First-principles data

1. monoclinic ordered SnS1.75Se0.25 (space group Pm, #6), As_S center (site 7 of 7), 1 in 14: r2SCAN+rVV10 (remark: doubtful) net spin magnetization integrated over the cell 1 μB
2. rock-salt ScN (space group Fm-3m), Zr substituting for Sc, 1 in 16: PET-OMAD-S (machine-learned potential) energy of substitution -0.3 eV
3. H2MnO2, sheet: DFT-LDA largest local magnetic moment (spin contribution) 4.825 μB
4. orthorhombic Ag1 Li2 Sb1 (space group Cmcm, #63), Bi_Sb center, 1 in 8: PET-OMat-S (machine-learned potential) energy of substitution 0.4 eV
5. tetragonal Al2 Ni1 Ru1 (space group P4/mmm, #123), Fe_Ni center, 25% Fe: LAK mean density of states in a window of roughly ±0.4 eV centred on E_F 0.388 states/eV per atom
6. rhombohedral Fe7 Nb3 Ta3 (space group R3m, #160): SevenNet-l3i5 (machine-learned potential) Hill shear modulus 66.70 GPa, Hill-averaged Young's modulus 179.8 GPa, max. Γ phonon freq. (computed cell) 312.7 cm⁻¹, E_mix (ref. Ta6Fe7 and Nb6Fe7, both R-3m) 0.297 meV per atom, Hill-averaged Poisson ratio 0.348, polycrystalline longitudinal sound velocity 5.104 km/s
7. orthorhombic copper silver sulfide (space group Cmcm, #63), S_Ag[0] center, 24-atom cell, from the pure elements: DFT (PBEsol) defect formation enthalpy ΔH_f 0.7 eV
8. cubic lead difluoride(1 1 1) surface (space group Fm-3m, #225), 3.5 Å film: SevenNet-0 (machine-learned potential) surface energy per unit area 0.3 J/m^2